[a mean-field microkinetic model on optB88-vdW//rev-vdW-DF2 (worse than guessing on published processes)] Rh growth on Rh(111) by thermal ALD with successive exposures to Rh(hexafluoroacetylacetonate)(CO)₂, CH₃CH₂I and H₂, doses: 10 Pa for 2 s then 100 Pa for 10 s then 100 Pa for 10 s, with 5 s purges, hfac: hexafluoroacetylacetonate (remark: this model missed its lab check; the model has no sink for the precursor's carbon, so any that stays limits growth; no growth of Rh, with solid C favoured; that may be false, as this functional puts deposition too far uphill): net Rh atom uptake per ALD cycle at 100 °C = 0.072 atoms/nm²